DFT results

compound; symmetry; system; method; remark; result
hafnon (HfSiO4); -; P dopant on a Si site, charge -1, atom: P with 3 O at 1.57 to 1.59 Å and 1 Si at 2.31 Å, part of the defect; r2SCAN ΔSCF; such values missed their lab check, which had only other elements; "P 2p core-level binding energy shift relative to substitutional P on the Si site in charge state +1 -2.78 eV; initial-state term of ΔEB(P 2p) (reference: P on the Si site, defect charge +1) -2.45 eV; core-hole screening contribution to the P 2p binding-energy shift with respect to substitutional P_Si with charge +1 -0.33 eV"
RuAl; Pm-3m; (110) cleavage through a layer of substitutional Si on Ru sites, Si at 1.99 atoms per nm² = 1 per 4 primitive cells of the plane, no net charge, fracture between atomic planes spaced 2.11 Å, Ru+Al-terminated on both sides; r²SCAN; r2SCAN probably overstates the clean faces' magnetism; "decohesion stress at 0.25 Å opening without atomic relaxation 25.4 GPa; decohesion stress at 0.45 Å opening without atomic relaxation 32.4 GPa; decohesion stress at 0.54 Å opening without atomic relaxation 32.9 GPa; decohesion stress at 0.65 Å opening without atomic relaxation 32.2 GPa; decohesion stress at 0.9 Å opening without atomic relaxation 27.3 GPa; decohesion stress at 1.4 Å opening without atomic relaxation 15.3 GPa"
a single In adatom on Si(100)-(2×1), with one Cl on each dimer atom; -; -; r2SCAN+rVV10; "this method missed its lab check on barriers; may depend on the cell and k-mesh"; "adatom migration barrier for hopping in the most favourable direction 0.346 eV; adatom migration barrier for hopping in the second most favourable direction 0.385 eV"
Mn substituting for Si at the coincidence interface of B20 CoSi(001) with Ti-terminated TiN(111); -; one impurity atom per 1.15 nm², near-coincidence match of 6:15 surface cells, in-plane rotation 0°, misfit accommodated by straining TiN 1.5% and -2.4%; r²SCAN; "not checked against measurements; an idealized interface, with no sites tried inside the TiN; r2SCAN probably overstates its magnetism; the host has moments that may be an artifact; the interface was relaxed in a higher electronic state; the conductor would break within itself first"; E_seg at the TiN fracture surface vs. a bulk CoSi substitutional site (negative = bound) 1.58 eV
β-Si3N4(0001) with 6.0 OH and 6.0 NH per nm²; -; B atom (bonded to 3 F, and to O of the surface) of intact adsorbed BF3, coverage 0.67 per nm²; HSE06 ΔSCF on r2SCAN+rVV10 geometries; "not checked against measurements; the surface is metastable, as it has a lower form; a bond of the surface opens"; B 1s BE shift from B with 3 bonded F neighbors in BF3 vapor -3.95 eV
(100)-oriented Si0.5Ge0.5 in the 2×1 dimer reconstruction with one chemisorbed H at every dimer atom; -; "C atom (in C9H17N2Zr; bonded to H, 2 C and Zr; one of 5 alike) of the adsorbed product of the step Si-H* + ZrCp(NMe2)3 → Si-Zr(C5H5)(NMe2)2* + HNMe2, adsorbate coverage of 0.82 per nm²"; PBEsol ΔSCF on r2SCAN+rVV10 geometries; "not checked against measurements; one random arrangement of the alloy; the product may have lower forms"; C 1s XPS binding-energy shift vs. the C with H, 2 C and Zr neighbors in gas-phase CpZr(NMe2)3 -0.22 eV
the reaction HCOOH* → CHOH* + O* on Mo(110) precovered with 5.3 I per nm²; -; 1.12 nm² cell; harmonic transition-state theory on RPBE//rev-vdW-DF2; the reactant is unbound in this method, so this means little; "lg(k_fwd/s⁻¹) at 200 °C 13.0; lg(k_fwd/s⁻¹) at 300 °C 13.1; lg(k_fwd/s⁻¹) at 400 °C 13.1"
a Ga vacancy near the interface of Al2O3 on In0.5Ga0.5As(110); -; 9.1 Å into the In0.5Ga0.5As from interface 2, the lower (110) face of In0.5Ga0.5As against Al2O3, at a site bonded to 4 As; HSE; "one site in one model; one charge is only metastable; the defect moves or rebonds away from this site; this method missed its lab check"; "+3/+1 trap level above the In0.5Ga0.5As valence band edge -0.18 eV; depth of the (+3/+1) level below the In0.5Ga0.5As conduction band minimum 0.70 eV; +3/+1 trap level above the valence band edge of amorphous Al2O3 3.19 eV; trap depth below the conduction band of amorphous Al2O3, +3/+1 transition 2.25 eV; +2/+1 trap level above the In0.5Ga0.5As valence band edge -0.48 eV; depth of the (+2/+1) level below the In0.5Ga0.5As conduction band minimum 0.99 eV"
second transition state in the aqueous cleavage of the Si-O bond of Si(CH3)2-O in the ring Si(CH3)2O(SiH2O) (a cluster model of a low-k organosilicate) by F⁻; -; "3 further explicit waters, etchant at 1 mol/L, associative path; at this point: Si-O breaks"; B3LYP-D4/C-PCM; -; "Si–O(leaving group) distance 2.212 Å; imaginary frequency magnitude 149 cm-1"
alpha-quartz SiO2; P3221; Al dopant on a Si site adjacent to an As dopant on a Si site, most stable configuration of each charge state; HSEsol; "the supercell may bias an open shell's anisotropy; not checked against measurements"; "strain derivative of the defect formation energy, dE_f/dε, for biaxial tension in the (001) plane, q = +1, EF at the VBM 3 meV/%; strain sensitivity of the defect formation energy under [100] uniaxial tensile stress, signed minimum over orientations (q = +1, Fermi level at VBM) -8 meV/%; formation energy change per unit tensile strain under [100] uniaxial stress, highest value over orientations, q = +1, EF at the valence band maximum 14 meV/%"
Ru; Fm-3m; in uniaxial strain normal to (110), lateral lattice held; RPBE; "not checked against measurements; in r2SCAN an instability sets in before the peak"; "ideal strength under uniaxial strain (first maximum of the true stress) 46.6 GPa; engineering tensile strain at peak stress 21 %"
NbN; P-6m2; vacancy-mediated Mn diffusion, N sublattice, paired with V_N, rich limits at the elemental references or the onset of spontaneous vacancy formation, other compounds not considered; RPBE on r2SCAN geometries; "the same calculation in r2SCAN missed its lab check; an upper bound; a lower path may be missing; diffusion in real samples may be far faster"; "Ea for diffusion, equilibrium cv, Nb-rich 4.27 eV; Ea for diffusion, equilibrium cv, N-rich 6.18 eV"
amorphous ternary oxide containing indium and zinc in a mole ratio of 1 to 5; -; "Zn atom (bonded to 4 O; 3.67 Å from the defect) at an O vacancy (charge +2; the missing O was bonded to 4 Zn; nearest metals Zn at 1.9 Å, Zn at 2.2 Å, Zn at 2.5 Å, Zn at 2.5 Å and Zn at 3.3 Å)"; HSE06 on r2SCAN geometries; "such values missed their lab check; a learned potential made the glass; the sign means little, as η is near 1"; C_Q(⁶⁷Zn) 17.9 MHz
PtAl2; Fm-3m; Br interstitial, lowest-energy site, Br kicks out Pt and occupies its site, Br coordinated by 8 Al and 1 Pt, host Pt displaced off-lattice, Br referenced to HBr with H2 as by-product; r2SCAN+rVV10 on rescaled r2SCAN geometries; "not checked against measurements; the lowest interstitial has a host atom off its site, which may take a high barrier to reach; in the undisturbed crystal it would dissolve less, bind to vacancies much more strongly and perhaps move faster"; "E_sol (no ZPE) 1.45 eV; solution energy with zero-point vibrational energy (ZPVE) evaluated at the r2SCAN level 1.44 eV"
calcium and hafnium co-doped GaN, hexagonal BN-like polymorph with planarity enforced, 16.7% and 16.7% of cation sites respectively; -; epitaxially strained to the (0001) plane of the wurtzite phase at +2% biaxial strain, single Ga32Ca8Hf8N48 SQS; HSE06 on r2SCAN+rVV10 geometries; not checked against measurements; film energy relative to the wurtzite-type film 265.3 meV per formula unit
clean iridium (111) surface; -; ordered monolayer of the phosphonic acid C11H25O3P (R-PO(OH)2 → RPO3H* + ½ H2, R = undecyl), Γ = 5.24 molecules nm⁻², 1/cell; rev-vdW-DF2; this kind of calculation missed its lab check; z_max(molecules) − z_max(uncoated surface), excluding H atoms 15.8 Å